Simulation summary

hexagonal GaSrAsO (P63mc), negative charge carriers (e⁻) by r2SCAN with spin–orbit coupling -> Seebeck coefficient at 300 K (doping 1e+18 per cm³) -328 μV/K, Seebeck coefficient at 300 K (doping 1e+19 per cm³) -171 μV/K, Seebeck coefficient at 300 K (doping 1e+20 per cm³) -48 μV/K
K2PtBr4 (P4/mmm), electrons by HSE06 with spin–orbit coupling -> Seebeck coefficient at 300 K (doping 1e+18 per cm³) -497 μV/K, Seebeck coefficient at 300 K (doping 1e+19 per cm³) -302 μV/K, Seebeck coefficient at 300 K (doping 1e+20 per cm³) -128 μV/K, Seebeck coefficient at 300 K (doping 1e+21 per cm³) -34 μV/K
CaIrIn4 (Pmma), holes by HSE06 with spin–orbit coupling -> Seebeck coefficient at 300 K (doping 1e+18 per cm³) 1 μV/K, Seebeck coefficient at 300 K (doping 1e+19 per cm³) 1 μV/K, Seebeck coefficient at 300 K (doping 1e+20 per cm³) 1 μV/K, Seebeck coefficient at 300 K (doping 1e+21 per cm³) -1 μV/K
rhombohedral TiNbP3O12 (R3c), p-type transport by HSE06 with spin–orbit coupling (remark: The holes are so heavy that they may hop rather than move in bands, which the calculation assumes) -> Seebeck coefficient at 300 K (doping 1e+18 per cm³) 715 μV/K, Seebeck coefficient at 300 K (doping 1e+19 per cm³) 517 μV/K, Seebeck coefficient at 300 K (doping 1e+20 per cm³) 324 μV/K, Seebeck coefficient at 300 K (doping 1e+21 per cm³) 143 μV/K
monoclinic ZnMgS2 (Cm), negative charge carriers (e⁻) by r2SCAN with spin–orbit coupling -> Seebeck coefficient at 300 K (doping 1e+18 per cm³) -313 μV/K, Seebeck coefficient at 300 K (doping 1e+19 per cm³) -135 μV/K, Seebeck coefficient at 300 K (doping 1e+20 per cm³) -36 μV/K
Ca2Sn (Pnma), holes by r2SCAN with spin–orbit coupling (remark: The undoped crystal's own electrons and holes change the coefficient by 10 μV/K or more up to 10¹⁹ per cm³ at 600 K and up to 10²⁰ at 900 K, and the second set's often at heavier doping and lower temperature too. Those values, of which some even have their sign reversed, hang on the gap, and on giving electrons and holes the same relaxation time. r2SCAN usually makes a gap too narrow. HSE06 gives these bands a gap of 0.37 eV) -> Seebeck coefficient at 300 K (doping 1e+18 per cm³) 413 μV/K, Seebeck coefficient at 300 K (doping 1e+19 per cm³) 224 μV/K, Seebeck coefficient at 300 K (doping 1e+20 per cm³) 76 μV/K, Seebeck coefficient at 300 K (doping 1e+21 per cm³) 11 μV/K
monoclinic La3Ge3Cl2 (C2/m), negative charge carriers (e⁻) by HSE06 with spin–orbit coupling -> Seebeck coefficient at 300 K (doping 1e+18 per cm³) -8 μV/K, Seebeck coefficient at 300 K (doping 1e+19 per cm³) -8 μV/K, Seebeck coefficient at 300 K (doping 1e+20 per cm³) -8 μV/K, Seebeck coefficient at 300 K (doping 1e+21 per cm³) -3 μV/K
orthorhombic Rb2O2H2SeCl4 (Cmc21), negative charge carriers (e⁻) by r2SCAN with spin–orbit coupling -> Seebeck coefficient at 300 K (doping 1e+18 per cm³) -632 μV/K, Seebeck coefficient at 300 K (doping 1e+19 per cm³) -434 μV/K, Seebeck coefficient at 300 K (doping 1e+20 per cm³) -242 μV/K, Seebeck coefficient at 300 K (doping 1e+21 per cm³) -83 μV/K
Ge (P43212), electrons by HSE06 with spin–orbit coupling -> Seebeck coefficient at 300 K (doping 1e+18 per cm³) -332 μV/K, Seebeck coefficient at 300 K (doping 1e+19 per cm³) -155 μV/K, Seebeck coefficient at 300 K (doping 1e+20 per cm³) -65 μV/K, Seebeck coefficient at 300 K (doping 1e+21 per cm³) -60 μV/K
orthorhombic YLa2SbO7 (Imma), negative charge carriers (e⁻) by r2SCAN with spin–orbit coupling -> Seebeck coefficient at 300 K (doping 1e+18 per cm³) -415 μV/K, Seebeck coefficient at 300 K (doping 1e+19 per cm³) -224 μV/K, Seebeck coefficient at 300 K (doping 1e+20 per cm³) -75 μV/K
LiBrO4·3H2O (P63mc), electrons by r2SCAN with spin–orbit coupling -> Seebeck coefficient at 300 K (doping 1e+18 per cm³) -481 μV/K, Seebeck coefficient at 300 K (doping 1e+19 per cm³) -286 μV/K, Seebeck coefficient at 300 K (doping 1e+20 per cm³) -116 μV/K, Seebeck coefficient at 300 K (doping 1e+21 per cm³) -29 μV/K
rhombohedral CuAsO3 (R-3), p-type transport by HSE06 with spin–orbit coupling (remark: The holes are so heavy that they may hop rather than move in bands, which the calculation assumes) -> Seebeck coefficient at 300 K (doping 1e+18 per cm³) 819 μV/K, Seebeck coefficient at 300 K (doping 1e+19 per cm³) 620 μV/K, Seebeck coefficient at 300 K (doping 1e+20 per cm³) 422 μV/K, Seebeck coefficient at 300 K (doping 1e+21 per cm³) 224 μV/K